Q: What does PBEsol on HSE06 geometries give for a defect pair of fluorine in an interstitial position and a single vacancy in diamond-cubic Ge (at the measured lattice, charge -2, spin 1/2, about C1 symmetry, nucleus: Ge with 3 Ge at 2.47 to 2.54 Å and 1 F at 2.75 Å, 3.24 Å from the atom with the most spin) (remark: probably depends on the cell's size; sensitive to the k-mesh; the isotropic part lacks core polarization)?
A: The isotropic ⁷³Ge hyperfine coupling a is -139 MHz and the axial ⁷³Ge hyperfine coupling b (A∥ = a + 2b) is -4.03 MHz.

Task: estimate the r2SCAN on HSE06 geometries result for interstitial H next to interstitial O in zinc-blende SiGe (F-43m) (an ordered alloy, charge 0, spin 1/2, about Cs symmetry, nucleus: Ge with 3 Si at 2.38 to 2.39 Å and 1 O at 2.60 Å, with the most spin) (remark: this charge is never the stable one; the isotropic part lacks core polarization).
Answer: isotropic ⁷³Ge hyperfine coupling a -107 MHz and axial ⁷³Ge hyperfine coupling b (A∥ = a + 2b) -22.3 MHz

Task: estimate the DD-PBE0 on HSE06 geometries result for an oxygen divacancy in alpha-quartz GeO2 (charge +1, spin 1/2, about C1 symmetry, nucleus: Ge with 4 O at 1.70 to 1.92 Å, part of the defect, 4.74 Å from the atom with the most spin) (remark: this charge is never the stable one; the isotropic part lacks core polarization).
Answer: isotropic ⁷³Ge hyperfine coupling a 0.04 MHz and axial ⁷³Ge hyperfine coupling b (A∥ = a + 2b) -0.03 MHz